| Formula | Space group | System | Functional | Remark | ΔE_f [eV] |
|---|---|---|---|---|---|
| ordered Ge0.5Si0.5O2 | Pc | V_O⁰ center (site 4 of 4), 24-atom cell, chemical potentials of the pure elements | SevenNet-0+D3(BJ) (machine-learned potential) | - | 3.42 |
| ordered Ga0.2Al0.8Sb | I-4 | Cu_i⁰ center, 30-atom cell, chemical potentials of the pure elements | DFT (r2SCAN) | doubtful: it includes the strain energy of another functional's geometry | 1.80 |
| Co4 Fe1 Ga3 | P4/mmm | V_Ga⁰ center (8-fold site), 32-atom cell, chemical potentials of the pure elements | DFT (r2SCAN) | - | 2.26 |
| Co2 Hf3 Rh1 | P4/mmm | Co_Hf⁰ center (8-fold site), 24-atom cell, chemical potentials of the pure elements | r2SCAN+rVV10 | - | 1.76 |
| ordered Ge0.4Si0.6 | Cm | V_Ge⁰ center (site 3 of 4), supercell of 30 atoms, under germanium-rich conditions | AM05 | doubtful: it includes the strain energy of another functional's geometry | 3.35 |
| Cu1 Nb2 Sn1 | P4/mmm | V_Nb⁰ center, 32-atom cell, chemical potentials of the pure elements | DFT-PBEsol | - | 1.34 |
| Pd4 W1 | R-3m | H_i⁰ center, 35-atom cell, chemical potentials of the pure elements | DFT-PBEsol | - | -0.28 |
| Ge3 Pd1 Sr1 | I4mm | V_Sr⁰ center, 25-atom cell, chemical potentials of the pure elements | DFT (r2SCAN) | - | 3.59 |
| F6 Fe1 Li1 Tl2 | Fm-3m | F_i⁰ center, 30-atom cell, chemical potentials of the pure elements | hybrid DFT (HSE06) | - | 0.20 |
| TiCu5In2 | P4/mmm | neutral Cu vacancy (8-fold site), 32-atom cell, from the pure elements | hybrid DFT (HSE06) | doubtful: it includes the strain energy of another functional's geometry | 0.53 |
| Al1 Ta2 W1 | P4/mmm | Ta_W⁰ center, 32-atom cell, chemical potentials of the pure elements | DFT (r2SCAN) | - | 0.00 |
| Cl6 In2 K1 Y1 | R3 | V_In⁰ center (site 2 of 2), 30-atom cell, chemical potentials of the pure elements | DFT (LDA) | doubtful: it includes the strain energy of another functional's geometry | 1.21 |
| Ge5 Te1 Y8 | I-4 | C_i⁰ center, 28-atom cell, chemical potentials of the pure elements | DFT-PBEsol | - | 1.08 |
| Mn1 Mo1 Ni14 | P4/mmm | Mn_Ni⁰ center (site 2 of 5), 32-atom cell, chemical potentials of the pure elements | DFT-PBEsol | - | -0.23 |
| Co1 Hf1 Si2 Zr1 | C2/m | C_i⁰ center, 30-atom cell, chemical potentials of the pure elements | hybrid DFT (HSE06) | doubtful: it includes the strain energy of another functional's geometry | 0.84 |
| Ge3 N8 Zr3 | Imm2 | V_Ge⁰ center (5-fold site), 28-atom cell, chemical potentials of the pure elements | rMS-RPBEl | doubtful: it includes the strain energy of another functional's geometry | 2.61 |
| Ge2 La5 Sb1 | Fmmm | V_Sb⁰ center, 32-atom cell, chemical potentials of the pure elements | PET-OMat-S (machine-learned potential) | - | 3.61 |
| Ni1 Sc1 Zn3 | Pm-3m | Zn_Ni⁰ center, 30-atom cell, chemical potentials of the pure elements | DFT (r2SCAN) | - | 0.16 |
| Pt1 Ru6 | C2/m | V_Pt⁰ center, supercell of 35 atoms, under ruthenium-rich conditions | r2SCAN+SOC | doubtful: it includes the strain energy of another functional's geometry | 3.01 |
| elpasolite Cs2NaFeCl6 | - | Cs_i⁰ center, 30-atom cell, chemical potentials of the pure elements | hybrid DFT (HSE06) | doubtful: it includes the strain energy of another functional's geometry | 0.00 |
| Cr4 Sc1 W1 | F-43m | Sc_Cr⁰ center, 24-atom cell, chemical potentials of the pure elements | DFT-PBEsol | doubtful | 1.73 |
| Al2 As7 Ga1 In4 | R3m | Al_In⁰ center (site 4 of 4), 42-atom cell, chemical potentials of the pure elements | DFT-PBEsol | - | -0.56 |
| NaInGe2O6 | C2/c | neutral Ge vacancy, 40-atom cell, from the pure elements | MACE-MPA-0 (machine-learned potential) | - | 8.90 |
| CaLaRh2 | P4/mmm | neutral Rh vacancy, 32-atom cell, from the pure elements | r2SCAN+SOC | doubtful: it includes the strain energy of another functional's geometry | 0.62 |